DFT results

KBr·H2O (Pmma) by r2SCAN+rVV10 -> effective mass of holes in the a direction 2.7 m_0, c-axis hole mass m<sub>h</sub>,c 6.9 m_0, m<sub>h</sub>* (∥ b) 8.1 m_0
Ca7Cu17O24 (Pm) by HSE -> calculated E<sub>g</sub> 3.09 eV
triclinic C<sub>24</sub>H<sub>26</sub>N<sub>6</sub>O<sub>4</sub> (P-1, #2) by r2SCAN+rVV10 -> mean atomic volume 8.6 Å³ per atom
FePd2Cu5 (Pbam) by r²SCAN -> magnetization 0.44 T, spin polarization of the density of states at the Fermi level -48 %
hexagonal SnFeHf (P-62m, #189), Sn-119 Moessbauer spectrometry by r²SCAN -> Sn Mössbauer isomer shift with respect to CaSnO<sub>3</sub> or SnO<sub>2</sub> 1.52 mm/s, quadrupole splitting ΔE<sub>Q</sub> of Sn -0.76 mm/s, principal component of the electric field gradient at the tin site 9.04 ×10²¹ V/m²
hexagonal Al<sub>3</sub>RuY<sub>8</sub> (P6<sub>3</sub>mc, #186) by r²SCAN -> mean atomic volume 26.4 Å³ per atom
tetragonal Ni<sub>9</sub>Mn<sub>2</sub>Zr (P4/mmm, #123) by r²SCAN -> stiffness coefficient c<sub>11</sub> 265 GPa, stiffness coefficient c<sub>12</sub> 140 GPa, stiffness coefficient c<sub>13</sub> 145 GPa, stiffness coefficient c<sub>33</sub> 254 GPa, stiffness coefficient c<sub>44</sub> 120 GPa, stiffness coefficient c<sub>66</sub> 120 GPa
ReH6Cl12 (P-1) by r2SCAN+rVV10 -> principal component of the electric field gradient at the rhenium site 24.9 ×10²¹ V/m², electric field gradient asymmetry η at the rhenium nucleus 0.29, magnitude of e²qQ/h at the Re site 1166 MHz, highest Re NQR frequency 344 MHz
CsUIrS3 (Cmcm) by r2SCAN+rVV10 -> nearest-neighbour bond length d(Ir–S) 2.30 angstrom, nearest-neighbour bond length d(U–S) 2.69 angstrom, nearest-neighbour bond length d(Cs–S) 3.44 angstrom
tetragonal CrLi<sub>7</sub>N<sub>4</sub> (P4<sub>2</sub>/nmc, #137) by r²SCAN -> Neel temperature 11 K, mean-field critical temperature 16 K, T<sub>CW</sub> -24 K, magnon bandwidth W 10 meV, maximum magnon velocity 4.0 km/s
tetragonal SnAgLa<sub>2</sub> (P4/mmm, #123) by r²SCAN -> worst-axis resistivity scaling figure of merit ρ<sub>0</sub> × λ 25.3 ×10⁻¹⁶ Ω m², current spin polarization -15 %
hexagonal AgCaSb (P-62m, #189) by r²SCAN -> ε<sub>1</sub> at 633 nm 21, ε<sub>2</sub> at 633 nm 11
Ba2InTaO6 (Fm-3m) by HSE -> calculated E<sub>g</sub> 5.91 eV
orthorhombic IrRh<sub>5</sub>Cr<sub>2</sub> (Amm2, #38) by r²SCAN -> abs(m<sub>spin</sub>) on Cr (SOC) 2.48 μ_B
rhombohedral Zn<sub>17</sub>Lu<sub>2</sub> (R-3m, #166) by r²SCAN -> orbital-resolved DOS at E<sub>F</sub> for Lu 5d (eV⁻¹ per Lu atom) 0.67, orbital-resolved DOS at E<sub>F</sub> for Lu 4f (eV⁻¹ per Lu atom) 0.001, orbital-resolved DOS at E<sub>F</sub> for Zn 3d (eV⁻¹ per Zn atom) 0.006
Y2RuRh3Si4 (P-4m2) by r²SCAN -> mean atomic volume 16.3 Å³ per atom